Calculated properties

AlYCu2 [Fm-3m] was studied in r2SCAN meta-GGA, where its DOS within ~0.2 eV of EF equals 0.351 states/eV per atom, its mean magnitude of the group velocity on the Fermi surface equals 6.605 10⁵ m/s, its arithmetic mean of the Voigt and Reuss shear moduli equals 28.67 GPa, its Young's modulus (Voigt–Reuss–Hill average) equals 78.57 GPa, its elastic modulus C11 equals 152.8 GPa and its elastic modulus C12 equals 75.08 GPa.
Within HLE17, Ni2PtAl3 [P3m1] (-0.5% biaxial strain in the (10-10) plane) is found to have a DOS within ~0.2 eV of EF of 0.430 states/eV per atom.
Within v2-sregTM, Hf3MoN3 [R3m] is found to have a DOS within ~0.2 eV of EF of 0.702 states/eV per atom.
Within BEEF-vdW, Ba3Zn2Pb2Ge2 [Cm] (on the lattice of Ba3Zn2Sn2Pb2) is found to have a DOS within ~0.2 eV of EF of 0.233 states/eV per atom.
Within DFT (PBEsol), Nb3Zr2W3 [Immm] (on the lattice of Nb3V2W3) is found to have a DOS within ~0.2 eV of EF of 0.884 states/eV per atom, an arithmetic mean of the Voigt and Reuss shear moduli of 80.97 GPa, a Young's modulus (Voigt–Reuss–Hill average) of 221.8 GPa, a Poisson's ratio (Hill) of 0.370, a polycrystalline P-wave velocity of 5.408 km s⁻¹ and a vt (polycrystal) of 2.457 km s⁻¹.
Within TPSS, LiBi [P63/mmc] (remark: doubtful) is found to have a DOS within ~0.2 eV of EF of 0.392 states/eV per atom.
SrGe2P2 [R-3m] (+1.5% uniaxial strain along [0001]) was studied in DFT-LDA, where its DOS within ~0.2 eV of EF equals 0.075 states/eV per atom.
Ti3Ru2In3 [P-62m] was studied in DFT-LDA, where its DOS within ~0.2 eV of EF equals 0.788 states/eV per atom.
Within r²SCAN+D3(BJ)-ATM, Ca6In2O [Fm-3m] (+1% biaxial strain in the (110) plane) is found to have a DOS within ~0.2 eV of EF of 1.000 states/eV per atom, a ΔE vs. the undeformed cell of 1.345 meV per atom and an avg. in-plane stress (+ = tension) of 0.810 GPa.
Within r2SCAN meta-GGA, Ir8Ge [I4/mmm] (on the lattice of Ni8Ge) is found to have a DOS within ~0.2 eV of EF of 0.787 states/eV per atom.
Ag7Cd [Fm-3m] was studied in r2SCAN meta-GGA, where its DOS within ~0.2 eV of EF equals 0.281 states/eV per atom and its elastic modulus C12 equals 94.12 GPa.
Heusler GdAg2In (+4.5% shear strain between [110] and [001]) was studied in HSE06 hybrid DFT, where its DOS within ~0.2 eV of EF equals 0.283 states/eV per atom, its spin polarization near EF equals -14.92 % and its maximum local spin moment equals 7.114 μ_B.